Simulation summary

When the orthorhombic K₂VCl₃F(010) surface in Immm, #71 (12.2 Å film) is calculated with hybrid DFT (HSE06) (remark: not the ground state), the net spin moment is 0.43 μB/atom.

We ran PET-OMat-S (machine-learned potential) on V_Ga× (5-fold site) in tetragonal SrGa₆ in P4/mmm, #123 (28-atom cell, Ga-rich) and found that its formation enthalpy is 0.83 eV.

When V_In× in a sheet of InNbO₃ (30-atom cell, from the pure elements) is calculated with DFT-PBEsol, the formation enthalpy is 1.25 eV.

We ran DFT-PBEsol on tetragonal Na₂LiTaS₄ in P4̄2m, #111 and found that its calculated max. energy gap near EF is 3.130 eV and its calculated gap between the highest occupied and lowest unoccupied levels is 3.130 eV.

When the (11-20) surface of Na2Li2SrP2 in R-3m (4.4 Å film) is calculated with DFT-PBEsol, the E_vac − E_CBM is 2.31 eV.

We ran LDA+U on rhombohedral CdCrF₆ in R3̄, #148 and found that its maximum local spin moment is 1.910 μB.

We ran HSE06+D3 on orthorhombic GaSF in Pnnm, #58 and found that its cell length a is 5.089 Å, its unit-cell parameter b is 11.62 Å and its cell parameter along the c axis is 3.634 Å.

We ran MS0 on Gd2Au2Sn in P4/mbm and found that its net spin moment is 2.90 μB/atom.

We ran WC on the orthorhombic LaCo₂AsN(100) surface in Cmcm, #63 (7.5 Å film) (remark: doubtful: it includes the strain energy of another functional's geometry) and found that its E_surf is 1.68 J/m2.

We ran DFT (r2SCAN) on Ba_Sr (8-fold site) in orthorhombic Sr₅In₃ in Fmmm, #69 (1 in 20) and found that its D(E) averaged from about 0.4 eV below to about 0.4 eV above EF is 0.990 states/eV per atom.

We ran hybrid DFT (HSE06) on In substituting for Tl in BaTl2S2 in R-3m (1 in 14) and found that its calculated max. energy gap near EF is 2.119 eV and its calculated gap between the highest occupied and lowest unoccupied levels is 2.119 eV.

When tetragonal Nb₇ReRh₈ in I4/mmm, #139 (middle pair) is calculated with CHGNet 0.3.0 (machine-learned potential), the pair association energy (negative favors association) is -0.023 eV.

When Ge_Cu× in tetragonal YCuMnGe₂ in I4̄m2, #119 (25-atom cell) is calculated with r2SCAN+rVV10, the D(E) averaged from about 0.4 eV below to about 0.4 eV above EF is 0.348 states/eV per atom, the near-EF spin polarization is -26.20 %, the M_tot per cell is 17.51 μB and the maximum local spin moment is 3.579 μB.

When Bi substituting for V (next to 6 Se) in Hf3V2Se9Te in P3m1 (1 in 6) is calculated with rVV10, the energy of substitution is 1.11 eV.

We ran PBEsol+DMFT on hexagonal Hf₃Pd₂Al₃ in P6̄2m, #189 and found that its largest lasting magnetic moment of any d shell in the paramagnetic regime is 0.022 μB, its maximum instantaneous local moment of a d shell is 0.846 μB and its mass enhancement factor is 1.006.

We ran PBEsol+D3(BJ) on the rutile tin dioxide(101) surface (5.3 Å film) and found that its valence band maximum below the vacuum level is 7.08 eV. Measurements on SnO2 (P42/mnm) find an ionisation energy of 8.6 eV.

We ran DFT (r2SCAN) on a neutral Al vacancy in AlB4P3As2 in R3m (70-atom cell) and found that its average outward displacement of the defect's nearest neighbors is -0.313 Å and its displacement d_max of the most displaced host atom is 0.672 Å.

We ran MACE-MPA-0 (machine-learned potential) on orthorhombic Co₁₀Ni₅Pt in Immm, #71 and found that its heat of formation is 0.00 eV per atom.

We ran DFT-PBEsol on Sr_La in rhombohedral LaScB₂O₆ in R3̄, #148 (1 in 4) (remark: doubtful: the moment doesn't fit the electron count, so bands are partly filled on this k-mesh) and found that its M_tot per cell is 0.797 μB and its maximum local spin moment is 0.043 μB.

We ran DFT-PBEsol on the monoclinic GaAlTe₃(010) surface in Cc, #9 (18.9 Å film) and found that its E_surf is 0.38 J/m2.

We ran DFT (LDA) on a neutral Ni-on-Mg antisite in MgNi4As2 in P42/mnm (28-atom cell) and found that its D(E) averaged from about 0.4 eV below to about 0.4 eV above EF is 0.621 states/eV per atom.

When V_Al× (site 2 of 2) in monoclinic In₃GaAl₂P₆ in Pm, #6 (24-atom cell) is calculated with PBEsol+SOC (remark: doubtful: the moment doesn't fit the electron count, so bands are partly filled on this k-mesh), the calculated max. energy gap near EF is 0.832 eV and the calculated gap between the highest occupied and lowest unoccupied levels is 0.000 eV.

We ran hybrid DFT (HSE06) on the monoclinic La₂PdIn₂(010) surface in C2/m, #12 (4.0 Å film) and found that its D(E) averaged from about 0.2 eV below to about 0.2 eV above EF is 0.751 states/eV per atom.

When a 2D form of monoclinic gallium(III) selenide in C2/m, #12 (2 layers) is calculated with PBEsol+D3(BJ), the conduction-band effective mass is 0.20 m_e.

We ran SevenNet-0+D3(BJ) (machine-learned potential) on the trigonal Ba₂CdZnO₂S₂(112̄0) surface in P3m1, #156 (8.2 Å film) and found that its E_surf is 0.60 J/m2.

When the (100) surface of LaAgO in P4/nmm (8.0 Å film) is calculated with DFT (r2SCAN), the ⟨dNN⟩ is 2.459 Å, the slab thickness between the outermost nuclei is 6.151 Å and the separation of the closest pair of atoms is 2.266 Å.

We ran DFT (LDA) on the tetragonal Mg₂Rh₂Si(100) surface in P4/mbm, #127 (9.1 Å film) (remark: doubtful: it includes the strain energy of another functional's geometry) and found that its E_surf is 2.08 J/m2.

When cubic Sr₂RuNbO₆ in Fm3̄m, #225 is calculated with rSCAN, the D(E) averaged from about 0.4 eV below to about 0.4 eV above EF is 0.276 states/eV per atom, the near-EF spin polarization is -79.85 % and the maximum local spin moment is 0.804 μB.

We ran EAM (force field) on tetragonal MoPt₃Cu₂ in P4/mmm, #123 and found that its bulk modulus B0 is 194 GPa.

When Mg_Mn in triclinic CsMnTe₂ in P1̄, #2 (1 in 8) is calculated with r2SCAN+rVV10 (remark: doubtful: it includes the strain energy of another functional's geometry), the energy of substitution is -0.22 eV.

When cubic TiVRhGa in F4̄3m, #216 is calculated with DFT (r2SCAN), the cell length a is 6.132 Å, the density is 7.819 g cm⁻³, the ⟨dNN⟩ is 2.655 Å and the separation of the closest pair of atoms is 2.655 Å.

We ran DFT (r2SCAN) on Pt_Ag in tetragonal Ba₃MgAg₂ in P4/mmm, #123 (1 in 8) and found that its energy of substitution is -1.13 eV.